DFT results

rock-salt TiN(001) surface, 8.5 Å thin film
functional: DFT-LDA
remark: doubtful: it includes the strain energy of another functional's geometry
surface energy: 1.8 J/m²

hexagonal WNbSe4 (space group P-6m2, no. 187), point defect As_Se (next to 3 Nb), 1 in every 16 substituted
functional: vdW-DF2
density of states within about 0.4 eV of the Fermi energy: 0.445 states/eV per atom

monoclinic TaAsP (space group C2/m, no. 12)
functional: r2SCAN meta-GGA
ΔEf: -0.6 eV per atom

β-ZrSi (space group Cmcm), (001) surface, 5.7 Å film
functional: GGA-PBE
remark: doubtful
density of states within about 0.2 eV of the Fermi energy: 0.265 states/eV per atom

PbGa2O4 (space group Ama2)
functional: PBE0@PBE
theoretical VBM–CBM gap: 5.5 eV

monoclinic SnGeS4 (space group P2/m, no. 10)
functional: r2SCAN meta-GGA
remark: doubtful: it includes the strain energy of another functional's geometry
ΔEf: -0.3 eV per atom

α-Ga2O3, neutral point defect Vac_Ga, 40-atom supercell, Ga-rich conditions
functional: PBE+D3
remark: doubtful: it includes the strain energy of another functional's geometry
formation energy E_f: 9.1 eV

tetragonal NiCoFe2(110) surface (space group P4/mmm, no. 123), 5.1 Å thin film
functional: EAM (force field)
surface energy: 1.8 J/m²

orthorhombic Sr4BaO5 (space group Immm, no. 71)
functional: rigid-ion Morse (force field)
bulk elastic modulus: 71 GPa

rhombohedral Zr2CN(11-20) surface (space group R-3m, no. 166), 6.5 Å thin film
functional: GGA-PBEsol
work function Φ: 3.3 eV

B3P2As (space group Imm2), Te substituting for As, 1 in 5
functional: r2SCAN meta-GGA
remark: doubtful
ΔE_sub: 2.8 eV

cubic Al4Sb3As (space group P-43m, no. 215)
functional: rSCAN
hole effective mass (harmonic mean over directions): 0.203 m₀
largest normal-mode wavenumber at the simulation cell's Brillouin-zone center: 357.4 cm⁻¹
E_mix (ref. AlAs and AlSb, both F-43m): 27.55 meV atom⁻¹